Computed values

HSE06-D3(BJ)//r²SCAN+rVV10 run on α-cristobalite SiO2(101) with 4.9 single silanols per nm², reaction La-O-H* + InMe3 → La-O-InMe2* + CH4 (next cycle's ligand exchange; following O-H* + LaCp3 → O-La(C5H5)2* + CpH and then O-La(C5H5)2* + H2O → O-La(C5H5)(OH)* + CpH and then O-La(C5H5)(OH)* + H2O → O-La(OH)2* + CpH; the grafted La is bonded to two O and two OH of the surface), 1.63 nm² cell (remark: r2SCAN+rVV10 missed its lab check on barriers; a higher saddle may lie on the way; the reference surface relaxed to a lower form; the starting fragment isn't quite the equation's) finished: intrinsic activation energy (adsorbed state to transition state) = 0.92 eV, ΔETS (vs. separated reactants) = -0.23 eV, reverse energy barrier from the product state before desorption = 1.64 eV